{"compound": "hexagonal Ru₃Sc₃Ge₂P", "space_group": "P-62m, no. 189", "method": "r²SCAN", "absorptive part of the interband relative permittivity at 0.5 eV": 6.9, "absorptive part of the interband relative permittivity at 0.75 eV": 3.0, "absorptive part of the interband relative permittivity at 1 eV": 10, "absorptive part of the interband relative permittivity at 1.25 eV": 17, "absorptive part of the interband relative permittivity at 1.5 eV": 20, "absorptive part of the interband relative permittivity at 2 eV": 18}
{"compound": "tetragonal Zn₈Co₄Sc", "space_group": "I4/mmm, no. 139", "method": "r²SCAN", "absorptive part of the interband relative permittivity at 0.5 eV": 74, "absorptive part of the interband relative permittivity at 0.75 eV": 38, "absorptive part of the interband relative permittivity at 1 eV": 25, "absorptive part of the interband relative permittivity at 1.25 eV": 22, "absorptive part of the interband relative permittivity at 1.5 eV": 22, "absorptive part of the interband relative permittivity at 2 eV": 19}